bare (10-10)-oriented β-Si3N4 surface, C atom (bonded to 3 H and N; one of 2 alike) of intact adsorbed SiMe3(NMe2), surface coverage 0.76 nm⁻² by HSE06 ΔSCF on r²SCAN+rVV10 geometries (remark: not checked against measurements; a bond of the surface opens) -> core-level C 1s binding-energy shift (relative to C bonded to 3 H and N in gaseous SiMe3(NMe2)) 1.12 eV
amorphous Zr2Al2O7, one Ne atom, at one cell's bottleneck, in a ring of 4 Al, 2 Zr and 6 O atoms, centred 1.69 Å from the nearest atom of the undisturbed glass, closest contact Ne to O 2.23 Å by transition-state theory on r²SCAN+rVV10 (remark: not checked against measurements; a learned potential made the glass; bonds of the glass change; uncertain by an order of magnitude or more; a real film may be far more permeable) -> log10 of the permeability in mol/(m s Pa) (that cell's, dilute gas, 25 °C) -57.0, log10 of the permeability in mol/(m s Pa) (that cell's, dilute gas, 200 °C) -41.1, log10 of the permeability in mol/(m s Pa) (that cell's, dilute gas, 400 °C) -33.1
gallium zinc oxide (amorphous, 1 Ga per 5 Zn), O atom (neighbours Ga at 1.91 Å (which has 3 O), Zn at 2.01 Å (4 O), Zn at 2.09 Å (4 O), Zn at 2.11 Å (4 O); 3.04 Å from the defect) at an O vacancy holding one H (charge 0; as H on metal; the missing O was bonded to 1 Ga and 2 Zn; nearest metals Ga at 1.6 Å, Zn at 1.9 Å, Zn at 1.9 Å, Zn at 2.9 Å and Ga at 3.2 Å) by LAK on r²SCAN geometries (remark: a learned potential made the glass; it may ionize in a larger cell; this form is never the stable one in HSE06) -> net s spin on the atom (in its PAW sphere) 0.006 electrons, net p spin on the atom (in its PAW sphere) 0.059 electrons
wurtzite aluminium nitride, complex of a Si-on-Al substitution and an O-on-N substitution, charge -1, spin 1/2, about Cs symmetry, nucleus: Al with 1 O at 1.82 Å and 3 N at 1.90 to 1.98 Å, 2.87 Å from the atom with the most spin, mean of 2 alike by r²SCAN on HSE06 geometries (remark: the isotropic part lacks core polarization) -> isotropic ²⁷Al hyperfine coupling a 83.7 MHz, axial ²⁷Al hyperfine coupling b (A∥ = a + 2b) 10.9 MHz
α-aluminum(III) oxide [R-3c, rhombohedral], Cl-on-O substitution, defect charge of +1 by r²SCAN + T-matrix (remark: not checked against measurements; the defect's scattering is probably a little low; a charged defect's resonance can depend on the cell's size) -> lowest resonant phonon-scattering frequency (sharp or broad, from the scattering phase shifts) 6.1 THz
m-zirconium(IV) oxide, Be-on-Zr substitution, overall spin moment 0 μB when the defect charge is 0, 1 μB when it is -1, metastable arrangement when it is -1 by r2SCAN (remark: it has rearranged away from the named sites; the same atoms are lower as another defect; one charge is never the lowest (negative U)) -> mass-weighted displacement ΔQ between the charge states (0/-1) 6.52 amu^½ Å, largest displacement of an atom between the charge states (0/-1) 1.02 Å
H-passivated Si(100)-2×1 surface made up of H–Si–Si–H dimers, band of the symmetric Ru-C stretch of CH bonded to two C and Ru (mixed with the motion of the slab's own bonds; one mode per cell) at the reacting site after the step Si-H* + Ru(EtCp)(dmpd) → Si-Ru(EtCp)* + Hdmpd (dmpd = 2,4-dimethylpentadienyl), A_cell = 1.2 nm² by r²SCAN+rVV10 (remark: the product may have lower forms; less sure, as it couples to atoms that were held) -> share of the named motion in the band 47 %
indium zinc oxide (amorphous, 1 In per 5 Zn), Zn atom (bonded to 4 O; 2.47 Å from the defect) at interstitial H (charge +1; as a hydroxyl; nearest metals Zn at 2.3 Å, Zn at 2.4 Å, Zn at 2.5 Å, Zn at 2.6 Å and Zn at 3.1 Å) by r2SCAN (remark: such values missed their lab check; a learned potential made the glass; the sign means little, as η is near 1) -> quadrupole coupling C_Q of ⁶⁷Zn -12.3 MHz, field-gradient asymmetry η 0.91
clean Ru(10-10) surface, recoil ejection of Ru from the surface, θ = 0° kick along the outward normal to Ru, 8.884 eV, anchored by 10 Ru-Ru bonds, 0.68 Å below the highest atom, 0.92 nm² cell, 0 K, single trajectory by r²SCAN molecular dynamics -> gain in potential energy (at 14.19 fs) 1.00 eV, gain in potential energy (at 26.07 fs) 1.63 eV, gain in potential energy (at 40.78 fs) 1.87 eV, gain in potential energy (at 53.41 fs) 2.53 eV, gain in potential energy (at 69.92 fs) 3.93 eV, gain in potential energy (at 89.43 fs) 5.46 eV
Al [Fm-3m] by r2SCAN -> bulk modulus 91 GPa; vs measured: bulk modulus 72 GPa (fcc, isothermal)
an extra Ta atom in fluorosilicate glass (SiOF) with 7% F, mean over cells' lowest sites by PBEsol on r²SCAN geometries (remark: not checked against measurements; the glass is a bond-switching model) -> transition level above valence band (+3/+1) 1.22 eV, transition level above valence band (+1/0) 3.15 eV
α-germanium, Cd at a substitutional site, at the measured lattice, charge 0, spin 1, about C3v symmetry, nucleus: Ge with 3 Ge at 2.41 to 2.44 Å and 1 Cd at 2.57 Å, with the most spin, mean of 3 alike by HSE06 (remark: probably depends on the cell's size; sensitive to the k-mesh; the isotropic part lacks core polarization) -> principal ⁷³Ge hyperfine value (smallest in size) -4.82 MHz, principal ⁷³Ge hyperfine value (middle in size) -5.34 MHz, principal ⁷³Ge hyperfine value (largest in size) -20.6 MHz
amorphous oxide with a metal composition of In:Ga:Zn = 1:4:1, O atom (bonded to 2 In and 2 Zn at 2.01 to 2.20 Å), melt-quench model no. 8, without defects by LAK on r²SCAN geometries (remark: such values missed their lab check; a learned potential made the glass) -> quadrupole coupling C_Q of ¹⁷O 1.92 MHz
wurtzite zinc monoxide, complex of a Na-on-Zn substitution and a Cu-on-Zn substitution, charge -1, spin 1/2, about Cs symmetry, nucleus: Zn with 4 O at 1.92 to 1.98 Å, 3.2 Å from the atom with the most spin, mean of 2 alike by HSE06 -> quadrupole coupling eQVzz/h of ⁶⁷Zn -9.31 MHz, field-gradient asymmetry η 0.34, net spin on the atom (in its Voronoi cell) 0.001 electrons, net s spin on the atom (in its PAW sphere) -0.001 electrons, net d spin on the atom (in its PAW sphere) 0.002 electrons
ordered Hf0.5Zr0.5O2 [Pc, monoclinic], complex of a Ti-on-Hf substitution and a Mg-on-Hf substitution, chemically ordered alloy, most stable configuration at every charge state by HSE06 (remark: not checked against measurements) -> change in formation energy at a hydrostatic volume change of -1.5% (charge -2, Fermi level at the valence band top) -27 meV, change in formation energy at a hydrostatic volume change of +1.5% (charge -2, Fermi level at the valence band top) 0 meV, change in formation energy at -2% biaxial strain in the (001) plane (charge -2, Fermi level at the valence band top) -182 meV, change in formation energy at +2% biaxial strain in the (001) plane (charge -2, Fermi level at the valence band top) -42 meV, change in formation energy at -1% strain under uniaxial stress along [100] (charge -2, Fermi level at the valence band top) -38 meV, change in formation energy at +1% strain under uniaxial stress along [100] (charge -2, Fermi level at the valence band top) 9 meV
Pca2₁ HfO2 with Mg on 6.25% and W on 6.25% of the cation sites, zero stress, one Hf28Mg2W2O64 special quasirandom structure (SQS) by r2SCAN (remark: not checked against measurements) -> Hill bulk modulus 194 GPa, Hill shear modulus 107 GPa
O vacancy in amorphous In–Sn–O with a cation ratio In:Sn of 9:1, mean value over the sites by HISS + transition-state theory with r²SCAN prefactors (remark: a learned potential made the glass; not checked against measurements; leaves out hops that are too fast for the theory, which lowers the mean) -> log10 of the lowest-barrier hop's rate per second (charge +2, the vacancy moves, at 100 °C) 4.4, log10 of the lowest-barrier hop's rate per second (charge +2, the vacancy moves, at 250 °C) 6.9, log10 of the lowest-barrier hop's rate per second (charge +2, the vacancy moves, at 400 °C) 8.3
adsorbed SiHI2 on Si-terminated NiSi2(111) carrying 6.1 pre-adsorbed I per nm², lateral cell area: 1.15 nm² by optB88-vdW//rev-vdW-DF2 (remark: the same calculation in rev-vdW-DF2 missed its lab check on clean surfaces) -> formation energy (against HI(g), SiH4(g) and H2(g)) -1.60 eV, change in adsorption energy from the clean surface (positive if weaker) 0.98 eV
amorphous oxide with a metal composition of In:Ga:Zn = 3:2:1, Ga atom (bonded to 5 O; 3.67 Å from the defect) at an O vacancy (charge 0; the missing O was bonded to 2 In, 1 Ga and 1 Zn; nearest metals Zn at 1.5 Å, Ga at 1.7 Å, In at 2.2 Å, In at 2.7 Å and In at 3.2 Å) by r2SCAN (remark: not checked against measurements; a learned potential made the glass; with the core hole its sign may differ) -> initial-state Ga 1s binding-energy shift (relative to its element's mean in the defect-free film) -0.05 eV, initial-state Ga 1s binding-energy shift (relative to the same atom without the defect) 0.00 eV
H interstitial in an amorphous In-Si mixed oxide (In:Si = 5:1 by moles of metal), charge +1, H bonded to an O whose In neighbours lie at 2.09 and 2.18 Å, next O at 1.55 Å from the H by r2SCAN (remark: a learned potential made the glass; this method's wavenumbers just missed their lab check) -> harmonic O-H stretch wavenumber 3048 cm-1, O-H bond length 0.998 Å, Bader charge of H 0.63 e
6-cation-layer free-standing (0001) slab of hexagonal wurtzite GaN (P63mc), 2×2 lateral cell of 35 Å², positive face decorated with NH2⁻ and negative face with H⁺, 4 per face per cell by r²SCAN on r²SCAN+rVV10 geometries (remark: not checked against measurements; unsure, as the film's gap is nearly or fully closed in r2SCAN+rVV10; sensitive to the arrangement of H) -> vacuum level at the polarization's positive face minus that at its negative face 3.69 eV
monolayer MoS2, with one top S in 16 missing, etch step CH3F(g) → CH3 (near the surface, with no covalent bond to it) + F (on 2 Mo) (CH3F breaking its C-F bond), 1.40 nm² cell by rev-vdW-DF2//r²SCAN+rVV10 (remark: not checked against measurements; its electronic state is in doubt) -> activation barrier (from the adsorbed state) 0.90 eV, transition-state energy (relative to the separated reactants) 0.69 eV, reverse barrier 0.11 eV, overall barrier (largest rise from any state to a later one) 0.90 eV
bulk BAs (F-43m) in which Te substitutes for 3.12% of the As (N_Te = 1.1×10²¹ cm⁻³), without spin-orbit coupling, periodic arrangement of neutral dopant atoms, undoped bulk r2SCAN cell dimensions by HSE06 on r²SCAN geometries (remark: not checked against measurements) -> Fermi level above the conduction band edge (undoped host with as many electrons in jellium) 0.308 eV
amorphous oxide with a metal composition of In:Ga:Zn = 1:3:6, O atom (bonded to 2 Ga and 1 Zn; 3.26 Å from the defect) at an O vacancy (charge 0; the missing O was bonded to 1 In, 1 Ga and 2 Zn; nearest metals In at 1.6 Å, Ga at 1.9 Å, Zn at 2.1 Å, Zn at 2.1 Å and Zn at 3.5 Å) by r2SCAN (remark: not checked against measurements; a learned potential made the glass; with the core hole its sign may differ) -> initial-state O 1s binding-energy shift (relative to its element's mean in the defect-free film) -0.32 eV, initial-state O 1s binding-energy shift (relative to the same atom without the defect) -0.13 eV
hexagonal hafnium diboride [P6/mmm, hexagonal], Mo-on-Hf substitution, chemical potentials bounded by the elemental phases or spontaneous vacancy formation, competing compounds not considered by optB86b-vdW on r²SCAN geometries (remark: not checked against measurements; may not be converged with the cell's size) -> solution energy (Hf-rich, Mo from bulk Mo) 2.40 eV, solution energy (B-rich, Mo from bulk Mo) -0.72 eV
a single Al adatom at a B step (with a triangular microfacet) of Hf(0001) by transition-state theory on r²SCAN+rVV10 with PBEsol's prefactor (remark: this method missed its lab check on barriers; the slab's magnetism may be an artefact) -> rate per path of descending the step by a hop (25 °C) 4.4e-05 s⁻¹, rate per path of descending the step by a hop (100 °C) 0.11 s⁻¹, rate per path of descending the step by a hop (250 °C) 870 s⁻¹, rate per path of descending the step by a hop (400 °C) 120000 s⁻¹
MgAl2O4 spinel [Fd-3m], Rh on Al's site by DD-RSH-CAM (remark: this charge state isn't settled) -> distance from the Rh atom to its nearest neighbour, O (charge -3) 2.15 Å, displacement of the Rh atom from the lattice site (charge -3) 0.44 Å
tetragonal barium metatitanate [P4mm, tetragonal], vanadium-on-Ba substitution by HSE06 (remark: the perfect host is probably unstable at 0 K; this method missed its lab check) -> highest stable charge 3 e, lowest stable charge 0.00 e
interstitial H in amorphous In-Ga-Sn-Zn oxide (In:Ga:Sn:Zn = 2:1:1:2), mean value over the sites by r²SCAN + transition-state theory (remark: a learned potential made the glass; not checked against measurements; in r2SCAN it would probably ionise first at some sites) -> log10 of the lowest-barrier hop's rate per second (charge -1, H moves among the metals, at 100 °C) 0.8, log10 of the lowest-barrier hop's rate per second (charge -1, H moves among the metals, at 250 °C) 4.4, log10 of the lowest-barrier hop's rate per second (charge -1, H moves among the metals, at 400 °C) 6.4
bare diamond(100) with an (2×1) reconstruction of symmetric dimers, C atom (in C5H7O2; bonded to 2 O and 2 C) of reacted acetylacetone (enol) (split into C5H7O2 (on C) and H (on C)), surface coverage 0.99 nm⁻² by r²SCAN+rVV10 (remark: other products may be lower) -> bond length C-O 1.44 Å, shortest bond length C-C 1.50 Å, longest bond length C-C 1.54 Å, height above the adsorbate-free surface's top heavy atom 2.3 Å
SrTiO3–SrZrO3 perovskite superlattice with (110) orientation, period of 3 + 1 cation layers, stress-free P21 structure, a ≤ b in pseudocubic notation by PBEsol on r²SCAN+rVV10 geometries (remark: not checked against measurements) -> mean Born effective charge of Sr along a 2.48 e, mean Born effective charge of Sr along b 2.60 e, mean Born effective charge of Sr along c 2.53 e, mean Born effective charge of Ti along a 6.68 e, mean Born effective charge of Ti along b 6.72 e, mean Born effective charge of Ti along c 5.94 e
rock salt AlN with Ca on 4.17% of the cation sites and Sn on 4.17% of the cation sites, stress-free, one quasi-random Al44Ca2Sn2N48 cell by PBEsol (remark: not checked against measurements) -> lattice constant a 4.112 Å